compound; space group; case; functional; remark; result
aqueous oxidation of the Si-Si bond of Si(OH)-Si under the dimer of a nine-atom cage cut from Si(100) and capped with H (a cluster model of silicon) by peracetic acid; -; 1 M etchant, +3 explicit H2O, multi-step oxidation; ωB97M-V/C-PCM//B3LYP-D4; "this method missed its lab check; the change with temperature is unreliable"; log10 of the per-bond transition state theory rate in s⁻¹ at 80 °C in 1 M etchant -2.4
In-terminated InAs(001)/HfO2 heterostructure; -; "O atom (bonded to 4 Hf at 2.11 to 2.24 Å; 3.3 Å into the amorphous HfO2 from the interface) in a stack"; HSE06 ΔSCF; "atoms' shifts narrowly missed their lab check; one small model of the interface"; O 1s binding energy shift relative to the average inside the amorphous HfO2 0.01 eV
α-cristobalite SiO2(101) with 4.9 single silanols per nm²; -; "Cl atom (in Cl3HOTa; bonded to Ta; Cl-Ta 2.26 Å) of the adsorbed product of the step O-TaCl4* + H2O → O-TaCl3(OH)* + HCl (earlier: TaCl5 binds at O-H and loses Cl as HCl), coverage 0.61 per nm²"; r2SCAN on r2SCAN+rVV10 geometries; the product may have lower forms; "net Bader charge of the chlorine atom in the ground state -0.48 e; atoms-in-molecules (AIM) charge on Cl with the core vacancy present and its charge counted 0.14 e; gain in QTAIM electron population of the adsorbate due to the core hole (exaggerates the charge transfer) 0.18"
SiGe (space group F-43m) doped with Bi to 1.5×10²¹ cm⁻³ (6.25% substitution of Si); -; ordered alloy supercell, periodic charge-neutral doping, pristine r2SCAN lattice constants, SOC not included; LAK on r2SCAN geometries; "the same calculation in HSE06 missed its lab check; the mass is rough, as the band is strongly mixed; the sampled k-points may miss some valleys"; "optical m* for n-type carriers 0.417 m₀; Drude plasma frequency 2.20 eV"
m-ZrO2 (P21/c) with Ce on 12.5% of cation sites, dopants filling adjacent cation planes in turn normal to the polar-phase b axis; -; relaxed lattice, Zr28Ce4O64 simulation cell; r2SCAN+rVV10; -; "εr^S (static, mean) 21.8; lowest principal static dielectric constant at constant strain 18.4; intermediate principal component of the static permittivity tensor (clamped) 22.6; maximum principal value of the clamped static dielectric tensor (constant strain) 24.3"
Mo; Im-3m; freestanding nanowire (growth direction [110], diameter 0.6 nm), 8 atoms/cell; r²SCAN; "magnetic here, unlike the bulk, perhaps spuriously; functionals differ widely on its moments; another spin state competes"; "largest atomic moment, m_max 0.24 μB; minimum atomic magnetic moment m_min (negative when opposite to the largest moment) -0.24 μB; signed sum of atomic magnetic moments in the 8-atom cell 0.00 μB"
PF3/CoSi2(111) (Si-terminated); -; -; optB88-vdW//rev-vdW-DF2; the same calculation in rev-vdW-DF2 missed its lab check; "adsorption energy E_ads (negative = bound) -1.18 eV; ΔE_form with HF, PH3 and H2 gases as the energy reference -2.72 eV"
Si; -; (v_Si + Al_Si) complex, spin magnetic moments of 1 and 2 μB in charge states 0 and -1, respectively; HSE; "the spin is unsure; such values missed their lab check"; "PL FWHM (0 K, electron capture, initial charge 0) 0.09 eV; emission linewidth at 0 K for hole capture by the -1 charge state 0.04 eV"
NiSi; Pnma; H migration by the interstitial mechanism, no tunneling, in the slowest direction, along [100]; PBEsol + harmonic transition-state theory on rescaled r2SCAN geometries and vibrations; not checked against measurements; "log10 of the diffusion coefficient in m²/s at 100 °C -12.1; log10 of the diffusion coefficient in m²/s at 400 °C -9.3; log10 of the diffusion coefficient in m²/s at 800 °C -8.1; activation energy for diffusion from the Arrhenius slope at 400 °C 0.44 eV; log10 of the diffusion pre-exponential factor D0 (m²/s) at 400 °C -6.0"
the reaction CCCHCC* → CHCC* + C2* on Al/Rh-terminated RhAl(110); -; -; rev-vdW-DF2; -; "d(C–C) at the saddle point for the bond being cleaved 2.00 Å; rigid-slab imaginary frequency at the first-order saddle point, given as a positive number 454 cm^-1; Q_ads^TS (Bader, net) -2.47 e; ΔZPE‡ (forward) -0.05 eV"
wurtzite GaN with Zn on 25% of the cation sites and Hf on 25% of the cation sites; -; stress-free, one quasi-random Ga24Zn12Hf12N48 cell; r2SCAN+rVV10; not checked against measurements; "clamped static relative permittivity perpendicular to the c axis 11.18; static dielectric constant parallel to c at constant strain, ε∥^S 15.89"
bare AlN(10-10); -; "band of the Al-O stretch of O bonded to Al and Mo (mixed with the Mo-O stretch of O bonded to Al and Mo; motion of the slab's own bonds; one mode per cell) at the reacting site after the step MoO2Cl2 → MoO2Cl* + Cl*, A_cell = 0.9 nm²"; rev-vdW-DF2; "not checked against measurements; the product may have lower forms"; IR intensity per cell with the field normal to the surface 12 km/mol